Simulation summary

Q: What does hybrid DFT (HSE06) give for Zn on Ga's site next to interstitial Ga in beta-Ga2O3 (space group C2/m) (in its lowest form at each charge) (remark: not checked against measurements)?
A: The relaxation volume (charge +2, Fermi level at the valence band top) is 15.4 Å³, the relaxation volume (charge +2, Fermi level at the conduction band bottom) is 30.2 Å³, the slope of the formation energy with tensile biaxial strain in the (001) plane (charge +2, Fermi level at the valence band top) is -199 meV/% and the slope of the formation energy with tensile strain under uniaxial stress along [100] (charge +2, Fermi level at the valence band top) is -113 meV/%.